Calculated properties

A Xe atom (no bond to the surface) of reacted XeF2 (split into Xe (with no bond to the surface), F (on Si) and F (on Ge)) on Si0.5Ge0.5(100)-(2×1) slab whose dimer atoms each carry one H (coverage 0.82 per nm²) was studied in HSE06 ΔSCF on r2SCAN+rVV10 geometries (remark: not checked against measurements; one random arrangement of the alloy; other products may be lower), where its EB(Xe 3d5/2) − EB(Xe 3d5/2 of Xe bonded to 2 F in gas-phase XeF2) equals -4.79 eV.

A Xe atom (no bond to the surface) of reacted XeF2 (split into Xe (with no bond to the surface) and 2 × F (on Si)) on Si(100)-(2×1):F with F–Si–Si–F dimers (coverage 0.85 per nm²) was studied in r2SCAN ΔSCF on r2SCAN+rVV10 geometries (remark: not checked against measurements; other products may be lower), where its EB(Xe 3d5/2) − EB(Xe 3d5/2 of Xe bonded to 2 F in gas-phase XeF2) equals -4.04 eV, its Xe 3d5/2 binding-energy shift excluding final-state relaxation, relative to Xe coordinated to 2 F in gaseous XeF2 equals -3.04 eV and its Xe 3d5/2 final-state shift (screening part only) vs. Xe bonded to 2 F in XeF2(g) equals -1.00 eV.

Within r2SCAN ΔSCF on r2SCAN+rVV10 geometries, a Xe atom (no bond to the surface) of reacted XeF2 (split into Xe (with no bond to the surface) and 2 × F (on Zr)) on hydroxylated m-ZrO2(-111) slab with 4.5 bridge-bonded OH per nm² of surface (coverage 0.75 per nm²) (remark: not checked against measurements; other products may be lower) is found to have an EB(Xe 3d5/2) − EB(Xe 3d5/2 of Xe bonded to 2 F in gas-phase XeF2) of -4.50 eV, a Xe 3d5/2 binding-energy shift excluding final-state relaxation, relative to Xe coordinated to 2 F in gaseous XeF2 of -3.64 eV and a Xe 3d5/2 final-state shift (screening part only) vs. Xe bonded to 2 F in XeF2(g) of -0.86 eV.

A Xe atom (no bond to the surface) of reacted XeF2 (split into Xe (with no bond to the surface), CH3F (with CH3 from the slab, with no bond to the surface) and F (on Si)) on amorphous SiO2 with 4.1 Si-CH3 per nm² (coverage 0.69 per nm²) was studied in PBEsol ΔSCF on r2SCAN+rVV10 geometries (remark: not checked against measurements; one small patch, and a learned potential made the glass; other products may be lower), where its EB(Xe 3d5/2) − EB(Xe 3d5/2 of Xe bonded to 2 F in gas-phase XeF2) equals -4.39 eV.

Within r2SCAN ΔSCF on r2SCAN+rVV10 geometries, a Xe atom (bonded to Ir of the surface) of reacted XeF2 (split into Xe (on Ir) and 2 × F (on Ir)) on bare Ir(111) (coverage 0.98 per nm²) (remark: not checked against measurements; other products may be lower) is found to have a ΔEB(Xe 3d5/2) relative to Xe bound to 2 F in XeF2(g), with the adsorbate-free work function φ added to the Fermi-referenced EB of -4.98 eV, an initial-state Xe 3d5/2 binding energy shift (vs. Xe bound to 2 F in gaseous XeF2, work function of the adsorbate-free surface added) of -2.33 eV and a final-state (FS) term of the Xe 3d5/2 CLS (ref. Xe bound to 2 F in XeF2 gas, adsorbate-free surface WF added) of -2.65 eV.

Within RPBE ΔSCF on r2SCAN+rVV10 geometries, a Xe atom (no bond to the surface) of reacted XeF2 (split into Xe (with no bond to the surface) and 2 × F (on Co)) on bare Co(0001) (coverage 1.19 per nm²) (remark: not checked against measurements; other products may be lower) is found to have a ΔEB(Xe 3d5/2) relative to Xe bound to 2 F in XeF2(g), with the adsorbate-free work function φ added to the Fermi-referenced EB of -4.59 eV.

A Xe atom (bonded to Ru of the surface) of reacted XeF2 (split into Xe (on Ru), F (on Al) and F (on Al and Ru)) on bare RuAl(110) (coverage 1.00 per nm²) was studied in PBEsol ΔSCF on r2SCAN+rVV10 geometries (remark: not checked against measurements; other products may be lower), where its ΔEB(Xe 3d5/2) relative to Xe bound to 2 F in XeF2(g), with the adsorbate-free work function φ added to the Fermi-referenced EB equals -4.55 eV.